Calculated properties

[r2SCAN+rVV10 with HSE06 band edges] alpha-GeSe, Ge-site Pd (Pd_{Ge}) (remark: a charge may not be stable): zero phonon line (hole capture at charge -2) = 0.72 eV